Computed values

| Crystal | Space group | System | Method | Remark | Result |
|---|---|---|---|---|---|
| beta-gallium oxide | - | C–C complex (C_{O}–C_{O}), charge -1, spin 1/2, on the O site with 3 Ga at a mean 1.87 Å and the O site with 3 Ga at a mean 1.87 Å, about C2h symmetry, nucleus: Ga with 3 O at 1.85 to 1.87 Å and 1 C at 1.99 Å, 1.99 Å from the atom with the most spin, mean of 4 alike | HSE06 | the isotropic part lacks core polarization | isotropic ⁶⁹Ga hyperfine coupling a 532 MHz; axial ⁶⁹Ga hyperfine coupling b (A∥ = a + 2b) 29.2 MHz |
| IGZO (InGaZnO4) | P2/m | O–Al complex (O_{i}–Al_{Zn}), Ga and Zn ordered in rows, charge 0, spin 1/2, about C1 symmetry, nucleus: O with 1 Al at 1.82 Å, 1 Ga at 1.82 Å, 1 O at 2.05 Å and 1 Zn at 2.24 Å, part of the defect, 2.05 Å from the atom with the most spin | r²SCAN on HSE06 geometries | this charge is never the stable one; in a test radical the isotropic part was over 25% off the all-electron value | isotropic ¹⁷O hyperfine coupling a -101 MHz; axial ¹⁷O hyperfine coupling b (A∥ = a + 2b) -69.5 MHz |